First-principles data

orthorhombic Cs₂ZnGe₃Se₈ (#19), geometry: r2SCAN-rVV10 | HSE06 with spin-orbit coupling | theoretical band gap Eg 2.26 eV; vs experiment: band gap = 2.31 eV (orthorhombic)
orthorhombic Ag₂Nb(S₂)(P₂S₆) (#62) | r2SCANh | theoretical band gap Eg 2.58 eV